DFT results

We ran PBE on LaAuAs in P6$_{3}$/mmc, No. 194 and found that its average volume per atom is 24 A^3/atom.

Measurements on CaI2 (P-3m1) find a cohesive energy of 221.3 kcal/mol. Measurements on CaI2 (hexagonal, P-3m1) find a density of 4 g/cm³. We ran r²SCAN+rVV10 on CaI$_{2}$ in Fd-3m, No. 227 and found that its mass density is 3.98 g/cm^3, its decomposition energy (negative if stable) is -700 meV atom⁻¹ and its cohesive energy per atom is 3.55 eV atom⁻¹.

We ran r²SCAN on CaCoPt$_{2}$Si$_{2}$ in Cmmm, No. 65 and found that its net magnetization is 0.0 μB/atom.

We ran r²SCAN on Li$_{7}$AlO$_{2}$(PO$_{4}$)$_{2}$ in P2$_{1}$, No. 4 and found that its average volume per atom is 10 A^3/atom.